Computed values

* Mg2CdTe3 (space group Cc): r²SCAN+rVV10 formation energy -0.9 eV per atom
* Ba3Au2Sn3 (space group Cmcm): r²SCAN density 7.16 g/cm³, energy above competing phases 43 meV/atom, cohesive energy 3.62 eV/atom, states at Fermi level 0.73 per eV per atom
* CaZn2P2 (space group P-3m1): r²SCAN+rVV10 bulk modulus 77 GPa
* In8BiAs7 (space group F-43m), (331) surface plane: r²SCAN surface energy 0.6 J/m²